First-principles data

According to hybrid DFT (HSE06), the F-H pair (F_O–Hᵢ) in HfO₂ (Pca2₁) (in its lowest form at each charge) (remark: the pair may not be bound; not checked against measurements) has a lowest principal value of the elastic dipole (positive if it expands the crystal) (charge +2, Fermi level at the valence band top) of -1.3 eV, a middle principal value of the elastic dipole (positive if it expands the crystal) (charge +2, Fermi level at the valence band top) of 6.0 eV and a highest principal value of the elastic dipole (positive if it expands the crystal) (charge +2, Fermi level at the valence band top) of 7.7 eV.
According to hybrid DFT (HSE06), the O-vacancy pair (OC–VC) in 4H-SiC (in its lowest form at each charge) (remark: not checked against measurements) has a lowest principal value of the elastic dipole (positive if it expands the crystal) (charge +1, Fermi level at the valence band top) of -23.2 eV, a middle principal value of the elastic dipole (positive if it expands the crystal) (charge +1, Fermi level at the valence band top) of -2.0 eV and a highest principal value of the elastic dipole (positive if it expands the crystal) (charge +1, Fermi level at the valence band top) of 14.4 eV.